{"compound": "OH-terminated amorphous SiO2 (4.1 OH nm⁻²)", "system": "inhibitor layer of FC6H4NH2 (bound by FC6H4NH2 + OH* → C6H5NF* + H2O), A = 1.45 nm², θ = 0.7 molecules nm⁻²", "method": "r²SCAN+rVV10", "remark": "one patch of a glass that a learned potential made; the slab has a lower form; this layer may not form", "average N-Si distance in the surface bonds [Å]": 1.70, "mean net Bader charge of the largest adsorbed fragment per molecule [e]": -0.78, "shift in the slab cell's dipole moment on inhibitor coverage, relative to the uninhibited surface (positive end towards vacuum counted as positive) [e Å]": 0.16}